{"formula": "Sc5IrPt2", "sg": "No. 55", "xc": "r²SCAN", "unscreened plasma energy of free electrons [eV]": 2.30, "least unscreened plasma energy over polarisations [eV]": 2.01, "lowest plasmon [eV]": 12.25, "plasmonic quality −ε1/ε2 at 633 nm": 0.04, "sunlight absorbed by an opaque piece [%]": 47, "daylight through a 10 nm film [%]": 31}
{"formula": "Ti2Ni2GaSb", "sg": "No. 122", "xc": "r²SCAN", "elastic constant (C11) [GPa]": 250, "elastic constant (C12) [GPa]": 90.7, "elastic constant (C13) [GPa]": 89.2, "elastic constant (C33) [GPa]": 246, "elastic constant (C44) [GPa]": 83.8, "elastic constant (C66) [GPa]": 84.5}
{"formula": "Mg5O4(OH)2", "sg": "No. 164", "xc": "r2SCAN+rVV10", "electrons per atom (filled shells, O 2p)": 5.5, "band centre from the valence band top (filled shells, O 2p) [eV]": -2.00, "electrons per atom (filled shells, H 1s)": 0.3, "band centre from the valence band top (filled shells, H 1s) [eV]": -6.23}
{"formula": "ZrPd4Sn", "sg": "No. 65", "xc": "r²SCAN", "interband ε2 (0.5 eV)": 35, "interband ε2 (0.75 eV)": 34, "interband ε2 (1 eV)": 22, "interband ε2 (1.25 eV)": 13, "interband ε2 (1.5 eV)": 12, "interband ε2 (2 eV)": 17}
{"formula": "Ag", "sg": "Fm-3m", "xc": "r²SCAN", "electrons per atom (filled shells, Ag 4d)": 9.9, "band centre from the Fermi level (filled shells, Ag 4d) [eV]": -4.76}
{"formula": "Sr2Au4In3Al", "sg": "No. 115", "xc": "r²SCAN", "interband ε2 (3 eV)": 5.6, "interband ε2 (5 eV)": 5.1}
{"formula": "Nb3V2W4", "sg": "No. 164", "xc": "r²SCAN", "width of hyperbolic range [eV]": 0.00, "mean interband ε2 from 800 to 2500 nm": 38}
{"formula": "FeCo7", "sg": "No. 229", "xc": "r²SCAN", "net moment [μB/atom]": 2.04}